Computed values

In2Ga2SSe3 [Cm] / rMS-RPBEl / calculated band gap 1.09 eV
In3NAs2 [P3m1], -2% biaxial strain in the (10-10) plane / hybrid DFT (HSE06) / calculated band gap 0.00 eV